First-principles data

- transition state of the gas-phase abstraction Ir(MeCp)(chd) + OH → Ir(cyclo[C(CH2)CHCHCHCH])(chd) + H2O, doublet path; chd: 1,3-cyclohexadiene: ωB97X-D3(BJ) C-H distance (breaking bond) 1.16 Å, C-H Mayer bond order (breaking bond) 0.78, O-H distance (forming bond) 1.48 Å, O-H Mayer bond order (forming bond) 0.26